formula  symmetry  case  observed  functional  remark  result
α-Bi2Se3  -  Na_Bi center, 1 out of 14  undoped Bi2Se3 (tetradymite, R-3m): band gap = 0.27 eV (298 K)  DD-r2SCANH  -  calculated maximum gap around the Fermi energy 0.929 eV
ordered Sn0.75Si0.25O2  Immm, No. 71  -  -  LDA  -  directionally averaged hole effective mass (harmonic mean) 1.370 m_0
K2CdSnS4  C2, No. 5  (100)-oriented surface, d_slab = 7.1 Å  -  PBEsol  -  EA 3.75 eV
Na2Tl3Br5  -  film, in (100) orientation,, ca. 13 Å thick, in the ordered crystal's own setting, outermost Tl sites occupied by Cs  -  LDA  -  ionization energy 4.95 eV
Ba2MgAu  -  film, in (110) orientation,, with a thickness of about 8 Å, orientation given in the ordered crystal's own axes  -  r2SCAN  -  D(E) averaged from about 0.2 eV below to about 0.2 eV above EF 1.051 states/eV per atom
RaCd2P2  P-3m1, No. 164  (11-20)-oriented surface, d_slab = 11.0 Å  -  BEEF-vdW  -  ionization energy 4.04 eV
ordered In0.5Al0.5P0.25As0.75  P3m1, No. 156  neutral P_In center (site 2 of 2), cell size N_atoms = 32  -  r2SCAN  -  calculated E_gap (HOMO-LUMO) 0.177 eV
Y3ZnGa2  P4/mmm, No. 123  (110)-oriented surface, d_slab = 7.4 Å  -  HSE06  doubtful: the cell's symmetry or starting geometry may have kept it from a lower structure  work function 3.65 eV
Ti4ZnGeC2  P-6m2  F substituting for C, 1 in 8  -  PBEsol  -  D(E) averaged from about 0.4 eV below to about 0.4 eV above EF 0.506 states/eV per atom
RbKCaH4  I4mm, No. 107  (100)-oriented surface, d_slab = 8.8 Å  -  LDA  -  ionization energy 4.10 eV
PdCrO4  I41md, No. 109  Mo_Cr center, 1 out of 4  -  HSE06  -  substitutional energy -1.22 eV
ZrPdSb  Pnma, No. 62  neutral Pd_Zr center, vs. pure elements, 24 atoms/cell  -  r2SCAN+SOC  doubtful: it includes the strain energy of another functional's geometry  energy of formation 1.25 eV